First-principles data

According to PET-OMat-S (machine-learned potential), TaNbCo6 (Fm-3m) (remark: without LO-TO splitting) has a top zone-centre optical mode of 265 cm^-1.

At the PBEsol level, NiAs-type ScTe (P63/mmc) (+3% uniaxial strain along [11-20]) (remark: without LO-TO splitting) shows a top zone-centre optical mode of 225 cm^-1.